1. (100) monoclinic Al₆P₃As₂Sb surface in C2, 6.0 Å thin film: LAK (remark: doubtful: it includes the strain energy of another functional's geometry) γ_surf 0.98 J/m²
2. ZrO2 in Pca21, (100) surface, 10.6 Å film: r2SCAN+rVV10 (remark: doubtful: the cells may differ in a second way, such as a distortion that only some of them made, so their differences needn't come from the stated change) γ_surf 1.70 J/m²; vs experiment: ZrO2 (monoclinic, P21/c): mean surface energy 1.9 J/m² (surface enthalpy, derived from calorimetric data)
3. AuGa in Pnma, (001) surface, 6.3 Å film: PBEsol+D3 (remark: doubtful: it includes the strain energy of another functional's geometry) γ_surf 1.39 J/m²
4. (0001) ilmenite-type LiNbO₃ surface, 9.2 Å thin film: vdW-DF (remark: doubtful: it includes the strain energy of another functional's geometry) γ_surf 0.51 J/m²
5. (100) monoclinic KAgSb₂S₄ surface in C2, 6.8 Å thin film: r2SCAN γ_surf 0.12 J/m²
6. Nb3W in Fm-3m, (110) surface, 4.6 Å film: PW91 (remark: doubtful: it includes the strain energy of another functional's geometry) γ_surf 2.33 J/m²
7. (001) orthorhombic Co₂NiSi₆ surface in Immm, 16.8 Å thin film: MACE-MPA-0 (machine-learned potential) γ_surf 1.52 J/m²
8. D019 WIr3 in P63/mmc, (0001) surface, 8.8 Å film: PBEsol γ_surf 2.98 J/m²